The (101) surface of Al2TeSe4 in I4/m (ending in Se over Al, Se and Te) was studied in r2SCAN+rVV10, where its average surface stress (f_xx + f_yy)/2 (positive in tension) equals -0.3 N/m. The (100) surface plane of Tl₂Sn₂S₃ (thallium tin sulfide) in C2/c, no. 15 (S-terminated, with TlSn beneath) was studied in r2SCAN+rVV10, where its average surface stress (f_xx + f_yy)/2 (positive in tension) equals 0.2 N/m.